Al-substituted N site in an a-ZrO₂ stack with TiN(001) electrodes on both sides and 5.2 more O per square nanometre, interface 1, 1.8 Å from the electrode's outermost plane, site with 5 Ti neighbours, 8.6×10¹³ per cm² / DFT-r2SCAN (remark: one site in one model; the defect moves or rebonds away from this site; includes another atom's leaving its site) / minimum bond length at the Al atom (Al–O bond) 1.780 Å / net atomic charge of Al from Bader analysis 2.58 e